Calculated properties

β-Si3N4(10-10) carrying NH2 at 4.5 per nm² and NH at 4.5 per nm², with 4.5 NH2 per nm² converted to F, cell area 1.32 nm² | r2SCAN+rVV10 (remark: from a provisional projection) | mean F-Si ICOHP (added F bonded to 1 Si) -8.79 eV | mean F-Si bond order ICOBI (added F bonded to 1 Si) 0.65